According to HSE06, In2ZnLi2Se4S in Cm has a theoretical band gap Eg of 2.48 eV.